DFT results

formula & theory & remark & smallest bond length between C of the adsorbate and Sc of the surface [angstrom] & smallest bond length between H of the adsorbate and Sc of the surface [angstrom] & max. Sc-C bond length (adsorbate) [angstrom] & longest C–C bond in the adsorbed species [angstrom] \\
\hline
Sc(MeCp)3 adsorbed on Sc/Si-terminated ScSi(010) (axes c < a < b) & rev-vdW-DF2 & an adsorbed state has a lower form, perhaps behind a barrier & 2.52 & 2.13 & 2.63 & 1.50 \\